First-principles data

amorphous Al₂O₃/bixbyite In₂O₃(001) interface with one nearby In atom replaced by Sn, located in bixbyite-type In₂O₃ at a distance of 3.7 Å from interface 1 by r2SCAN (remark: one site in one model; shallow levels aren't counted) -> stable charge state across the band gap of bixbyite In₂O₃ 1 e